DFT results

formula, space group, theory, result
Zr2HfGeO8, #121, GGA-PBEsol, largest normal-mode wavenumber at the simulation cell's Brillouin-zone center 738.3 1/cm; mixing energy relative to Zr3GeO8 and Hf3GeO8 in the I-42m structure -1.446 meV per atom
TiCu4Te4, #121, HSE, largest normal-mode wavenumber at the simulation cell's Brillouin-zone center 283.9 1/cm
In2Cu2STe2Se, #1, r²SCAN, largest normal-mode wavenumber at the simulation cell's Brillouin-zone center 281.2 1/cm; mixing energy relative to Cu2In2SSe3 and Cu2In2STe3 in the C2 structure 3.306 meV per atom
Sc6Sb2PS3, #12, PET-OMAD-S (machine-learned potential), largest normal-mode wavenumber at the simulation cell's Brillouin-zone center 321.7 1/cm